We ran WC on Sr2Ga2Al2Te5S3 [P1] and found that its energy of mixing from SrGaAlTe4 and SrGaAlS4 in the P4/nbm structure is 36.00 meV/atom. When B2NP [Pmn21, no. 31] is calculated with DFT-LDA, the formation energy is -0.51 eV/atom.